Computed values

PtCu$_{6}$ [R$\bar{3}$m], (10$\bar{1}$1) face, 3.5 Å thick layer by MEAM (force field) -> γ$_{surf}$ 1.18 J m-2
SrScAs [P4/nmm] by HISS -> near-Fermi-level density of states (DOS, window half-width ≈ 0.4 eV) 0.503 states/eV per atom
CoNiGe$_{2}$ [Pmn2$_{1}$] by PBEsol -> near-Fermi-level density of states (DOS, window half-width ≈ 0.2 eV) 0.369 states/eV per atom
RhNi$_{2}$Te$_{6}$ [P$\bar{3}$1m] by r2SCAN+rVV10 -> near-Fermi-level density of states (DOS, window half-width ≈ 0.2 eV) 0.377 states/eV per atom
HgZnO2 [R-3m], (10-10) surface, 5.5 Å film by r2SCAN+D3(BJ) -> calculated minimum direct band gap 0.204 eV
KNa$_{2}$VSe$_{4}$ [I$\bar{4}$2m] by r²SCAN -> heat of formation -1.13 eV/atom
Ti$_{3}$Sn$_{12}$S$_{15}$P$_{2}$Se$_{13}$ [Cm], pair in the far arrangement by LDA (remark: doubtful: it includes the strain energy of another functional's geometry) -> energy change ΔE on forming the pair from isolated defects 0.019 eV
RhCoCu2Al6 [P3m1], Fe substituting for Al (next to 6 Al, 1 Co, 1 Cu and 3 Rh), 1 in 18 by HSE06 (remark: doubtful) -> substitution energy E$_{sub}$ 0.74 eV